DFT results

formula  space group  system  functional  remark  principal ¹⁷⁷Hf hyperfine value (smallest in size) [MHz]  principal ¹⁷⁷Hf hyperfine value (middle in size) [MHz]  principal ¹⁷⁷Hf hyperfine value (largest in size) [MHz]
monoclinic HfO2  P21/c  F on O's site next to Zr on Hf's site, charge 0, spin 1/2, on the O site with 3 Hf at a mean 2.08 Å, about C1 symmetry, nucleus: Hf with 7 O at 2.05 to 2.28 Å, 3.57 Å from the atom with the most spin  HSE06 hybrid DFT  hardly checked against measurements for such a metal; the isotropic part lacks core polarization  8.06  8.68  9.34
hafnium zirconate  Pc  gallium–vacancy defect pair (Ga_Hf–V_O), polar orthorhombic phase, Hf and Zr in alternate (001) planes, charge -2, spin 1/2, on the O site with 2 Hf and 1 Zr at a mean 2.11 Å, about C1 symmetry, nucleus: Hf with 6 O at 2.03 to 2.33 Å, 3.3 Å from the atom with the most spin  HSE06 hybrid DFT  hardly checked against measurements for such a metal; the isotropic part lacks core polarization  -3.12  -3.56  5.41